| Crystal | Space group | Method | Magnetic moment per atom [μB/atom] |
|---|---|---|---|
| NaYSiSe₄ | Ama2 | r2SCAN | 0.0 |
| Zn4P6ON12 | I-43m | r2SCAN | 0.0 |